First-principles data

At the r2SCAN meta-GGA level, Ba4Sr2Ca3 in C2/m shows a net magnetic moment μ of 0.02 μ_B/atom.